Simulation summary

P42/nmc tetragonal ZrO2, Y on 12.5% of cation sites, compensating O vacancies on 3.12% of O sites (film constrained in plane to the (111) net of the polar phase, biaxially strained by -2%, own lowest-energy orientation, alloy modeled by one Zr28Y4O62 SQS) was studied in r2SCAN+rVV10 (remark: this method missed its lab check), where its energy relative to the antipolar Pbca film equals -47.3 meV per formula unit.